Calculated properties

With DD-PBE0 on HSE06 geometries, we obtain for Mg on Al's site next to Mg on Al's site in alpha-Al2O3 [R-3c] (charge 0, spin 1, about Ci symmetry, nucleus: Mg with 6 O at 1.90 to 2.25 Å, part of the defect, 2.01 Å from the atom with the most spin, mean of 2 alike) a ²⁵Mg quadrupolar coupling constant C_Q of -8.32 MHz and a ∫(ρ↑ − ρ↓) dV over the atom's Voronoi cell of 0.003 electrons.
Calculations on a B–F defect pair (BMg–FO) in rock-salt magnesium oxide (charge +1, spin 1/2, about Cs symmetry, nucleus: Mg with 6 O at 2.04 to 2.11 Å and 1 B at 2.54 Å, 2.54 Å from the atom with the most spin, mean of 2 alike) with r²SCAN on HSE06 geometries yield a ²⁵Mg quadrupolar coupling constant C_Q of -1.31 MHz and a ∫(ρ↑ − ρ↓) dV over the atom's Voronoi cell of 0.006 electrons.